First-principles data

La3InC (Pm-3m) | PET-OMat-S (machine-learned potential) | volume 29 Å³ per atom